1. CaPt$_2$AlSi (space group P4/nmm, tetragonal): PBEsol compression modulus 125 GPa
2. CaMn$_4$Ge$_6$ (space group I$\bar{4}$2m, tetragonal): PBEsol compression modulus 125 GPa
3. TaIrCo (space group P63/mmc): MACE-MPA-0 (machine-learned potential) compression modulus 320 GPa
4. chalcopyrite cadmium silicon arsenide: SevenNet-l3i5 (machine-learned potential) compression modulus 57 GPa
5. Fe$_5$Pt$_2$PdNi$_2$ (space group Pmmm, orthorhombic): PBEsol compression modulus 216 GPa
6. Fr3CuAg2Sb2 (space group C2/m): PET-MAD-S 1.6 (machine-learned potential) compression modulus 19 GPa
7. CoIrRu$_{16}$ (space group C2/m, monoclinic): PET-OMat-S (machine-learned potential) compression modulus 288 GPa
8. MnFe$_3$Zn$_2$Al$_2$ (space group Fmmm, orthorhombic): PET-OMat-S (machine-learned potential) (remark: doubtful: it relaxed to a cell whose proportions differ from the given one's by over 8%) compression modulus 116 GPa
9. HfTiZr$_4$Ga$_4$ (space group P4/m, tetragonal): PET-OMat-S (machine-learned potential) compression modulus 111 GPa
10. rock-salt zinc selenide: PBEsol compression modulus 82 GPa [measured: ZnSe (zincblende, F-43m): bulk modulus 62 GPa (ultrasonic)]
11. Mg$_2$Zn$_2$S$_3$Te (space group Cm, monoclinic): PET-MAD-S 1.6 (machine-learned potential) compression modulus 57 GPa
12. Pb2CdSTe2 (space group P-3m1): PET-MAD-S 1.6 (machine-learned potential) compression modulus 48 GPa
13. BaSrMg$_4$Ti$_4$O$_{14}$ (space group Cm, monoclinic): rigid-ion Morse (force field) compression modulus 126 GPa
14. Hf$_3$N (space group P6$_3$22, hexagonal): PBEsol compression modulus 166 GPa
15. CsYLuBr$_7$ (space group Amm2, orthorhombic): PET-OMat-S (machine-learned potential) compression modulus 26 GPa
16. Mg$_2$PdBi (space group P4/mmm, tetragonal): PBEsol compression modulus 66 GPa
17. YRu$_4$As$_{12}$ (space group Im$\bar{3}$, cubic): SevenNet-l3i5 (machine-learned potential) compression modulus 113 GPa
18. FePt$_3$Ga (space group C2/c, monoclinic): PBEsol compression modulus 224 GPa
19. Nb$_2$CoNi$_3$ (space group P6$_3$/mmc, hexagonal): r2SCAN (remark: doubtful) compression modulus 171 GPa
20. SrLaCoH$_6$ (space group F$\bar{4}$3m, cubic): PET-OMat-S (machine-learned potential) compression modulus 62 GPa
21. Ca3Y3P3Te2S (space group Cm): PBEsol compression modulus 62 GPa
22. HfNbNiSi2 (space group C2/m): PBEsol compression modulus 194 GPa
23. NbMoCo$_2$Si$_2$ (space group Pmn2$_1$, orthorhombic): PET-OMat-S (machine-learned potential) compression modulus 222 GPa
24. LaPdCuSn2 (space group P21/m): PBEsol compression modulus 95 GPa